DFT results

| formula | symmetry | system | method | remark | result |
|---|---|---|---|---|---|
| BaMg2 | P63/mmc | La substituting for Ba, 1 in 12 | PBEsol | - | density of states within about 0.4 eV of the Fermi level 0.874 states/eV per atom |
| Au6In2Sn (010) surface | C2/m | 8.0 Å thick | HISS | doubtful: it includes the strain energy of another functional's geometry | surface energy 0.32 J/m2 |
| Ta5Se2 | - | nanosheet | PBEsol | - | density of states within about 0.4 eV of the Fermi level 0.659 states/eV per atom |
| Y2Pt2Sn | P4/mbm | Ag replacing Pt (Ag_Pt), 1 in every 12 substituted | HSE06 | - | density of states within about 0.4 eV of the Fermi level 0.393 states/eV per atom |
| LaRhSn5 | P4/mmm | In replacing Sn (In_Sn) (11-fold site), 1 in every 20 substituted | PBEsol | - | substitution energy -0.12 eV |
| CsH2SI | P21/m | Te replacing I (Te_I), 1 in every 6 substituted | HSE06 | - | computed widest gap near the Fermi level 2.299 eV; computed gap between filled and empty levels 1.243 eV; net spin moment of the cell 1 μB; largest spin moment on one atom 0.573 μB |
| Cr3Si-type Mo3Al | - | Pb replacing Mo (Pb_Mo), 1 in every 24 substituted | r2SCAN | - | lattice constant a 4.979 Å; mean distance from the doped site to its 14 nearest neighbours 2.952 Å; change in volume per atom 1.994 % |
| Rh4CoAl5 | P4/mmm | Ni substituting for Co, 1 in 4 | r2SCAN | doubtful | net spin moment of the cell 2.761 μB |
| IrCo6Ni | P-6m2 | neutral Co vacancy (V_Co) (site 2 of 2), vs. pure elements, 24 atoms/cell | r2SCAN+rVV10 | - | formation energy 2.02 eV |
| Lu3Te2SeH3 | R32 | - | PET-OMAD-S (machine-learned potential) | - | formation energy -1.06 eV/atom |
| YNpH4 | P4/mmm | - | LDA | - | net magnetic moment 0.65 μB/atom |
| HfTaB4 | P6/mmm | neutral Ta vacancy, 54-atom cell, from the pure elements | HSE06 | doubtful: it includes the strain energy of another functional's geometry | formation energy 1.49 eV |